Computed values

MoInO3 (P2_1/c) / r2SCAN meta-GGA / volume 14 Å³ per atom
RhLaSe (P2_13) / r2SCAN+rVV10 / volume 23 Å³ per atom
HfSnWSe6 (P-1) / r2SCAN+rVV10 / energy of formation -0.8 eV per atom
LiMnP (P-62m) / r2SCAN meta-GGA / energy of formation -0.6 eV per atom
FeInO3 (Pna21) / r2SCAN meta-GGA / largest atomic moment 3.68 μB / lead of parallel spins over the best other order -189.8 meV per magnetic atom
BaC2 (Cmcm) / DD-r2SCANH with spin-orbit coupling / excess of the least direct gap over the band gap by DD-r2SCANH 0.33 eV
Rb2HfTaTe6 (Fm-3m) / r2SCAN+rVV10 / energy of formation -0.7 eV per atom
Cu6Mo (P3) / r2SCAN meta-GGA / net moment 0.0 μB per atom
Ti2Mg3O6 (C2/m) / r2SCAN+U / energy of formation -2.9 eV per atom
Fe7Ge(0 0 1) slab (I4/mmm) / r2SCAN meta-GGA / surface energy 1.9 J/m²
Sn3CoFe2Zr3 (P-62m) / r2SCAN meta-GGA / density 8.24 g/cm³ / energy above competing phases 132 meV/atom / cohesive energy 4.87 eV/atom / states at Fermi level 0.41 per eV per atom
Sn2MnHf (Pbam) / r2SCAN meta-GGA / largest atomic moment 3.51 μB / magnetisation 0.00 T / size of the spin polarisation at Fermi level 0.00 % / lead of parallel spins over the best other order -30 meV per magnetic atom
Ir4CoMn3 (P-3m1) / r2SCAN meta-GGA / energy of formation -0.2 eV per atom
Sc5PdH4 (P4/mmm) / r2SCAN meta-GGA / bulk modulus 81 GPa
Sr2NiIrO6 (P21/c) / r2SCAN+U / volume 12 Å³ per atom
TaMgO3 (Pbcn) / r2SCAN meta-GGA / energy of formation -3.0 eV per atom
alpha-CrF4 (P42/mnm) / r2SCAN+U+rVV10 / largest atomic moment 1.55 μB / magnetisation 0.00 T / lead of parallel spins over the best other order -13 meV per magnetic atom
Tm4ScOsTe4 (Cm) / r2SCAN+rVV10 / volume 27 Å³ per atom
NiIr2O5 (C2/m) / r2SCAN+U / calculated least direct gap 0.20 eV
In3LuO6 (C2), no spin / r2SCAN meta-GGA / energy of formation -2.3 eV per atom
VHfFeMgO6 (R3) / r2SCAN+U / largest atomic moment 3.89 μB / magnetisation 0.32 T / lead of parallel spins over the best other order -100 meV per magnetic atom
Cs4Cu4MgCoAlF24 (P2/m) / r2SCAN+U / volume 15 Å³ per atom
Bi2O3 (R3) / r2SCAN meta-GGA / electronic permittivity by r2SCAN 5.03
Th2Se3 (Pnma), (100) surface / r2SCAN meta-GGA / surface energy 0.8 J/m²
HfBa3Se5 (P-62m) / r2SCAN meta-GGA / volume 31 Å³ per atom
Ga(CO3)F (P21) / r2SCAN+rVV10 / energy of formation -1.9 eV per atom
VSb2O6 (P-31m) / r2SCAN+U / density 6.06 g/cm³ / energy above competing phases 152 meV/atom
Bi5Sn3Tb (Pm), no spin / r2SCAN+rVV10 / energy of formation -0.1 eV per atom
AlIrBa (P4/nmm) / r2SCAN meta-GGA / net moment 0.0 μB per atom
La2Ba3Sb4 (P2_1/c) / r2SCAN meta-GGA / energy of formation -1.4 eV per atom
IrCoMn2Si2 (Pmn2_1) / r2SCAN meta-GGA / largest atomic moment 3.59 μB / magnetisation 1.17 T / size of the spin polarisation at Fermi level 25 % / lead of parallel spins over the best other order 32 meV per magnetic atom
Nb2Ba5RbTe10 (I422) / r2SCAN meta-GGA / bulk modulus 24 GPa